| Crystal | Case | Method | Remark | Shortest S-Mo bond length between adsorbate and surface [angstrom] | Maximum adsorption-induced S–C bond length change [angstrom] | Maximum adsorption-induced S–H bond length change [angstrom] | Maximum adsorption-induced C–H bond length change [angstrom] |
|---|---|---|---|---|---|---|---|
| BuSH adsorbed on bare Mo(110) | molecular adsorption, coverage 0.89 nm⁻² | r²SCAN+rVV10 | at best metastable, as a reacted form is lower in r2SCAN+rVV10 | 2.42 | 0.032 | 0.018 | 0.010 |